Simulation summary

formula, case, method, remark, result
otherwise H-covered 4H-SiC(000-1) with bilayer steps, "reaction C2H5* → H* + C2H4(g) (β-hydride elimination; the group's β H atom goes to the Si atom that bore the alkyl) at two neighbouring atoms of a step's edge (Si-C2H5 and Si-H), 2.62 nm² cell", ωB97M-V//r2SCAN+rVV10, not checked against measurements, energy of reaction to the separated products 1.21 eV; energy change of reaction up to the adsorbed products 1.04 eV; E_des of the gaseous product 0.17 eV
Ta(NH2)F3* → Ta(NH)F3* + H* on the N-terminated ε-TaN(10-11) surface, -, RPBE//rev-vdW-DF2, this method puts whole depositions too far uphill, reaction energy with each species adsorbed separately -1.14 eV
reaction Rh(MeCp)(chd)* + O* → Rh(cyclo[C(CH2)CHCHCHCH])(chd)* + OH* on Rh(111), "chd: 1,3-cyclohexadiene", r2SCAN+rVV10//rev-vdW-DF2, this method puts whole depositions too far uphill; the slab's lower magnetic state isn't used, reaction energy with each species adsorbed separately -2.26 eV
(101)-oriented alpha-cristobalite SiO2 with a silanol number of 4.9 OH/nm2 (all single silanols), "reaction O-InMe2* + H → O-InMe(CH2)* + H2 (hydrogen abstraction by a radical; following O-H* + InMe3 → O-InMe2* + CH4; the grafted In is bonded to one O and one OH of the surface), 1.63 nm² supercell", r2SCAN+rVV10, not checked against measurements, net energy change from isolated reactants to isolated products -0.11 eV; reaction energy from isolated reactants to adsorbed products (before desorption) -0.19 eV; desorption energy E_des of the gaseous product 0.08 eV
amorphous Si3N4 with 4.3 NH2 and 4.3 NH per 100 Å² of surface, "reaction N-H* + WF6 → N-WF5* + HF at a full inhibitor layer of acetylacetone (enol) (bound by Hacac + NH2* → C5H7O2* + NH3; 3.4 per nm²), less one molecule per cell,, 1.16 nm² supercell", rev-vdW-DF2//r2SCAN+rVV10, not checked against measurements; its edge-sharing tetrahedra may be unusually reactive; one patch of a glass that a learned potential made; the slab has a lower form, ΔE_r for forming the adsorbed products from the non-interacting reactants 1.23 eV; E(separated products) − E(separated reactants) 1.43 eV
SiBr3N(CH3)2* → N(CH3)2* + SiBr3* on Si-terminated TaSi2(10-12), -, rev-vdW-DF2, not checked against measurements, reaction energy with each species adsorbed separately -1.10 eV
reaction Ni(dmap)* → Ni* + dmap* on Si-terminated NiSi2(111), dmap: 1-dimethylamino-2-propoxide, optB88-vdW//rev-vdW-DF2, this method puts whole depositions too far uphill, reaction energy with each species adsorbed separately 0.18 eV
MoF5* + Si(CH3)3* → MoF4* + SiF(CH3)3* on Mo(110), -, optB88-vdW//rev-vdW-DF2, this method puts whole depositions too far uphill, reaction energy with each species adsorbed separately -0.24 eV
elementary step Ir(C2H5)F5* + * → Ir(C2H4)F5* + H* on Ir(111), -, RPBE//rev-vdW-DF2, this method puts whole depositions too far uphill, reaction energy with each species adsorbed separately -0.25 eV
elementary step CH3CH2CH2CH* + * → CH3CH2CH2C* + H* on Ru(0001), -, r2SCAN+rVV10//rev-vdW-DF2, not checked against measurements, reaction energy with each species adsorbed separately -0.80 eV
the reaction Al(C2H5)3F* → Al(C2H5)3* + F* on Al/Rh-terminated RhAl(110), -, r2SCAN+rVV10//rev-vdW-DF2, this method puts whole depositions too far uphill; a bond is so stretched that an adsorbate may be little more than its pieces, reaction energy with each species adsorbed separately 0.75 eV
SiCH3* + H* → CH4* + Si* on the silicon-terminated (112) surface of tetragonal MoSi2, -, RPBE//rev-vdW-DF2, not checked against measurements; the surface itself rearranges, reaction energy with each species adsorbed separately 0.22 eV